## tetragonal InTe
r²SCAN results
formation enthalpy: -0.39 eV per atom
measured: formation enthalpy -17.2 kcal/mol (298 K)

## Cu2Ca3O4Cl2 in #139
r2SCAN+rVV10 results
formation enthalpy: -2.29 eV per atom

## WBaS4 in #142
r²SCAN results
formation enthalpy: -1.30 eV per atom

## Zr2CaO5 in #15
r²SCAN results
formation enthalpy: -3.54 eV per atom

## InSiAsO6 in #149
r2SCAN+rVV10 results
formation enthalpy: -2.13 eV per atom

## TaCo20Se42 in #147
r2SCAN+rVV10 results
formation enthalpy: -0.32 eV per atom

## Ta2TiSc2S in #129
PBEsol results
formation enthalpy: -0.57 eV per atom

## OsRuSi3 in #60
r²SCAN results
formation enthalpy: -0.54 eV per atom